In the lab, Al0.5In0.5N (alloy, wurtzite, P63mc) shows an optical gap of 2.56 eV (film, sputtered on sapphire, degenerate n-type 10^20-10^21 cm-3, Burstein-Moss shifted). Within r2SCAN, the AlInN2 (010) surface (Pna2_1) (16.6 Å thick film) is found to have a calculated lowest direct band-gap energy E_dir of 1.771 eV. Within PBE, InGa3Al2As6 (P3m1) is found to have an a-axis length of 4.118 Å and a c-axis lattice parameter of 20.18 Å. Al3As2Sb (Imm2) was studied in LDA (remark: doubtful), where its reciprocal of the direction-averaged inverse hole effective mass equals 0.201 m₀. Experimentally, TiO2 (rutile, P42/mnm) has a mean surface energy of 2.2 J/m² (anhydrous surface). the titanium dioxide (010) surface (Pnma) (5.7 Å thick film) was studied in PBE+U, where its surface energy γ equals 0.3 J m⁻². Within PBEsol, NaY2CuS4 (Cmcm) is found to have a me* of 0.78 m₀. Experimentally, Mg0.5Zn0.5O (alloy) has a band gap of 4.5 eV (film). the ZnMgO2 (11-20) surface (R3m) (4.9 Å thick film) was studied in PBE0@PBE, where its calculated band gap equals 4.5 eV. Within PBEsol, a (0001) film of tantalum digermanide (roughly 11 angstroms thick) is found to have a near-Fermi-level density of states (DOS, window half-width ≈ 0.2 eV) of 0.711 states/eV per atom. A sheet of GaNbS2Se2 (Pm) (1 layer) was studied in r2SCAN+D3(BJ) (remark: doubtful), where its EA equals 5.4 eV. the Ag3Zn (0001) surface (P6_3/mmc) (9.3 Å thick film) was studied in r2SCAN, where its average nearest-neighbor distance equals 2.836 Å, its z_max − z_min of the slab's atomic positions equals 7.054 Å and its shortest interatomic distance d_min equals 2.832 Å. Within PBE, a neutral C interstitial in MoSiC2 (P63mc) (32-atom cell) is found to have a maximum host-atom displacement Δr_max of 0.153 Å. Within PBEsol, Mg substituting for Al (site 2 of 2) in Ga2AlN3 (Cm) (16.7% Mg) (remark: doubtful) is found to have a net magnetic moment of the simulation cell (spin only) of 0.366 μB and a largest atomic spin magnetic moment of 0.038 μB. the lanthanum aluminate (100) surface (I4/mcm) (5.4 Å thick film) was studied in PBE+D3(BJ), where its EA equals 2.1 eV.